Calculations on Hg5SeTe4 [R3m] with MACE-MPA-0 (machine-learned potential) yield a bulk modulus of 38 GPa.

Calculations on tetragonal ordered Zr0.5Ti0.5N [P4/mmm] with PET-MAD-S 1.6 (machine-learned potential) yield a bulk modulus of 241 GPa.

Calculations on cubic Ga1 N1 [Fm-3m] (lattice fixed to that of AlN) with PBEsol yield a bulk modulus of 400 GPa. Experiment gives Ga1 N1 (rock salt, Fm-3m) a bulk modulus of 208 GPa (high-pressure phase, bulk sample, high-pressure X-ray diffraction).

Calculations on monoclinic Mg1 Mn1 S2 [C2/m] with PET-OMat-S (machine-learned potential) yield a bulk modulus of 73 GPa.

Calculations on tetragonal Ca1 Na1 O2 [P4/mmm] with SevenNet-0 (machine-learned potential) yield a bulk modulus of 72 GPa.

With PET-MAD-S 1.6 (machine-learned potential), we obtain for orthorhombic Ge1 Pb1 Sn2 [Pmm2] a bulk modulus of 42 GPa.

With PET-MAD-S 1.6 (machine-learned potential), we obtain for monoclinic ordered Sn0.5Ge0.5Se0.25Te0.75 [Cm] a bulk modulus of 26 GPa.

Calculations on stishovite (SiO2) with PET-OMAD-S (machine-learned potential) yield a bulk modulus of 281 GPa. In the lab, it shows a bulk modulus of 306 GPa (stishovite, 300 K).

With optB88-vdW, we obtain for hexagonal Mo1 Se1 Te1 [P-6m2] a bulk modulus of 52 GPa.

With PET-OMat-S (machine-learned potential), we obtain for tetragonal Co1 Cu1 La1 Si2 [I-4m2] a bulk modulus of 111 GPa.

With PBE, we obtain for cubic Lu3 S4 Zr1 [Pm-3m] a bulk modulus of 108 GPa.

With PBE, we obtain for cubic Co1 Cu2 [Fm-3m] a bulk modulus of 105 GPa.

With MACE-MPA-0 (machine-learned potential), we obtain for cubic B1 In1 Mg3 [Pm-3m] a bulk modulus of 56 GPa.

With PET-OMat-S (machine-learned potential), we obtain for trigonal Al1 Ga2 N1 P2 [P3m1] a bulk modulus of 89 GPa.

With PET-OMat-S (machine-learned potential), we obtain for tetragonal Cr4 N3 [I4/mmm] a bulk modulus of 158 GPa.

With rigid-ion Morse (force field), we obtain for cubic Cr4 Mg1 Ni1 O8 [F-43m] a bulk modulus of 188 GPa.